First-principles data

DFT-PBEsol predicts that TiGeSi (F222) (uniaxial strain ε = +1.5% along [100]) has an average DOS within approximately ±0.2 eV of the Fermi level of 0.356 states/eV per atom, a strain energy per atom of 2.134 meV atom⁻¹ and a uniaxial stress (tension positive) of 3.689 GPa. DFT (r2SCAN) predicts that PbSi4Ge5 (I-4m2) ((001) biaxial strain, ε = -2%) has an out-of-plane strain ε⊥ for the (001) orientation of 1.441 %. DFT-PBE gives Li3SnC2 (Imm2) (at 4 GPa) a computed E_gap of 0.00 eV. SevenNet-0 (machine-learned potential) predicts that BaPbRu2O6 (Imm2) has an isotropic shear modulus μ (Hill approximation) of 36.14 GPa and a Young's modulus E in the Hill approximation of 99.40 GPa. DFT-PBE predicts that beta-trigermanium tetranitride ((0001) biaxial strain, ε∥ = +3%, ε⊥ = 0) has a softest optical mode frequency at q = 0 (negative if unstable) of 106.1 cm⁻¹. CHGNet 0.3.0 (machine-learned potential) predicts that Na3As-type trisodium antimonide has a C11 of 16.41 GPa, a C12 of 21.89 GPa, a C13 of 3.05 GPa, a C33 of 22.00 GPa and a C44 of 2.07 GPa. PET-MAD-S 1.6 (machine-learned potential) predicts that HfGeSi4N8 (I-4) has a volume of 10.7 Å³ per atom. DFT-PBEsol gives ScTi3N4 (Pm-3m) (lattice parameters set to ScAl3N4 values) a computed E_gap of 0.00 eV. DFT (r2SCAN) gives Co2Te3 (R-3) (remark: doubtful: it includes the strain energy of another functional's geometry) a formation enthalpy of -0.15 eV/atom. SCAN predicts that NbWB4 (P-6m2) has an average DOS within approximately ±0.4 eV of the Fermi level of 0.229 states/eV per atom. DFT (LDA) predicts that ordered Sn0.25Ge0.625Si0.125 (P3m1) (uniaxial strain ε = +1.5% along [0001]) has a strain energy per atom of 2.223 meV atom⁻¹ and a uniaxial stress (tension positive) of 1.988 GPa. optB88-vdW predicts that zirconium silicon telluride (ZrSiTe) (P4/nmm) has a formation enthalpy of -0.78 eV/atom. rigid-ion Morse (force field) gives Mg6ZnO7 (R-3m) ((0001) biaxial strain, ε = -1.2%) a volume of 9.3 Å³ per atom. DFT-PBE predicts that a sheet of WO2 has a VBM depth below vacuum of 6.35 eV. rVV10 predicts that ordered SnSSe0.5Te0.5 (P3m1) (lattice parameters set to Mo2S2SeTe values) (remark: doubtful) has an average DOS within approximately ±0.4 eV of the Fermi level of 0.492 states/eV per atom. HSE06@PBE predicts that K2CdSe2O6 (R-3m) has a computed lowest direct band-gap energy E_dir of 5.598 eV.